ordered MnAl<sub>0.5</sub>Ga<sub>2.5</sub> (#21)
functional: SevenNet-0 (machine-learned potential)
E<sub>f</sub>: -0.05 eV per atom

Ag6 Ni3 Sb2 (#12)
functional: PBEsol
E<sub>f</sub>: 0.13 eV per atom

In4PAs3 (Cm)
functional: r²SCAN
E<sub>f</sub>: -0.38 eV per atom

C15 TiCo<sub>2</sub> (#227)
functional: r²SCAN
remark: doubtful
E<sub>f</sub>: -0.25 eV per atom

ordered Hf<sub>0.5</sub>Zr<sub>0.5</sub>Ir<sub>2</sub> (#216)
functional: MS-B86bl
E<sub>f</sub>: -0.72 eV per atom

K3HSe2O8 (C2/m)
functional: PBEsol
E<sub>f</sub>: -1.33 eV per atom

Nb6ON5 (I4/mmm)
functional: SOGGA
E<sub>f</sub>: -1.05 eV per atom

Mn1 Pt8 (#139)
functional: PBEsol
E<sub>f</sub>: -0.16 eV per atom